{"compound": "Cs2AgAlAs2", "space_group": "Ibam", "method": "r2SCAN+rVV10", "bulk modulus B_0 [GPa]": 26}
{"compound": "K2Ta4O11", "space_group": "R-3c", "method": "r²SCAN", "bulk modulus B_0 [GPa]": 189}